Al2CS (I-42d) by r²SCAN with the gap of HSE06, with independent particles -> maximum principal index of refraction at λ = 1550 nm 2.45
As2 Ca1 Mg2 (P-3m1) by r²SCAN+rVV10 with the gap of HSE06, with independent particles -> maximum principal index of refraction at λ = 1550 nm 2.89
Cu2 S3 Se1 Si1 Zn1 (Cm) by r²SCAN with the gap of HSE06, with independent particles -> maximum principal index of refraction at λ = 1550 nm 2.63
Cu3 S2 Se2 Ta1 (Cmm2) by r²SCAN with the gap of HSE06, with independent particles -> maximum principal index of refraction at λ = 1550 nm 2.60
Cd3 Hg1 Te4 (I-42m) by r²SCAN with the gap of HSE06, with independent particles -> maximum principal index of refraction at λ = 1550 nm 2.95
Au2 S1 (Pn-3m) by r²SCAN with the gap of HSE06, with independent particles -> maximum principal index of refraction at λ = 1550 nm 2.64
3C-SiC (F-43m) by r²SCAN with the gap of HSE06, with independent particles -> maximum principal index of refraction at λ = 1550 nm 2.48
Ag2InGaSe4 (I-4) by r²SCAN with the gap of HSE06, with independent particles -> maximum principal index of refraction at λ = 1550 nm 2.75
Ga4 S1 Se3 (P63mc) by r²SCAN+rVV10 with the gap of HSE06, with independent particles -> maximum principal index of refraction at λ = 1550 nm 2.67
kesterite-type Cu2MgSnSe4 by r²SCAN with the gap of HSE06, with independent particles -> maximum principal index of refraction at λ = 1550 nm 3.17
Mg2 N2 Zn1 (I4/mmm) by r²SCAN with the gap of HSE06, with independent particles -> maximum principal index of refraction at λ = 1550 nm 2.14
chalcopyrite CdSiAs2 (I-42d) by r²SCAN+rVV10 with the gap of HSE06, with independent particles -> maximum principal index of refraction at λ = 1550 nm 3.34
CuPt-type InGaP2 by r²SCAN with the gap of HSE06, with independent particles -> maximum principal index of refraction at λ = 1550 nm 3.07
Cd1 Ga4 P4 S1 (R3m) by r²SCAN with the gap of HSE06, with independent particles -> maximum principal index of refraction at λ = 1550 nm 2.90
B1 Cu2 Ga1 S4 (I-4) by r²SCAN+rVV10 with the gap of HSE06, with independent particles -> maximum principal index of refraction at λ = 1550 nm 2.65
Ag2HgSiSe3S (Pmn21) by r²SCAN+rVV10 with the gap of HSE06, with independent particles -> maximum principal index of refraction at λ = 1550 nm 2.75
As1 Ga1 In1 P1 (R3m) by r²SCAN with the gap of HSE06, with independent particles -> maximum principal index of refraction at λ = 1550 nm 3.27
chalcopyrite CuGaTe2 by r²SCAN with the gap of HSE06, with independent particles -> maximum principal index of refraction at λ = 1550 nm 3.28
In1 Sb1 Se1 (Pm) by r²SCAN+rVV10 with the gap of HSE06, with independent particles -> maximum principal index of refraction at λ = 1550 nm 3.04
Zn4Se3S (P-43m) by r²SCAN with the gap of HSE06, with independent particles -> maximum principal index of refraction at λ = 1550 nm 2.44
Ag1 Ga1 Mg1 Se3 (C222) by r²SCAN+rVV10 with the gap of HSE06, with independent particles -> maximum principal index of refraction at λ = 1550 nm 2.53
Ag2 Al1 B1 Se4 (I-4) by r²SCAN+rVV10 with the gap of HSE06, with independent particles -> maximum principal index of refraction at λ = 1550 nm 2.64
LaGaTe2 (P21/m) by r²SCAN+rVV10 with the gap of HSE06, with independent particles -> maximum principal index of refraction at λ = 1550 nm 3.96
Ga1 Te2 Y1 (P21/m) by r²SCAN+rVV10 with the gap of HSE06, with independent particles -> maximum principal index of refraction at λ = 1550 nm 4.37
Ge1 Li1 Sb1 Se3 (P1), gap: G0W0, wavelength: 1550, height: 310 by r²SCAN+rVV10 with the gap of G₀W₀@r²SCAN, with independent particles -> maximum principal index of refraction at λ = 1550 nm 5.75
Ag1 F1 Hg1 Se1 (Pmma) by r²SCAN with the gap of HSE06, with independent particles -> maximum principal index of refraction at λ = 1550 nm 2.64
In2 Mg2 S5 (P-3m1) by r²SCAN+rVV10 with the gap of HSE06, with independent particles -> maximum principal index of refraction at λ = 1550 nm 2.46
Cu8 Ge1 S6 (Pna21) by r²SCAN with the gap of HSE06, with independent particles -> maximum principal index of refraction at λ = 1550 nm 2.95
cubic CdS (F-43m) by r²SCAN with the gap of HSE06, with independent particles -> maximum principal index of refraction at λ = 1550 nm 2.31
NaBeAs (P63/mmc) by r²SCAN with the gap of HSE06, with independent particles -> maximum principal index of refraction at λ = 1550 nm 2.81